DFT results

Within r²SCAN, Ni₄RhPt₄ (I4/mmm, no. 139) is found to have a sizes of spin moments (with spin-orbit coupling, Ni) of 0.97 μB, a sizes of spin moments (with spin-orbit coupling, Rh) of 1.02 μB, a sizes of spin moments (with spin-orbit coupling, Pt) of 0.37 μB and a net spin moment (with spin-orbit coupling) of 6.01 μB per formula unit.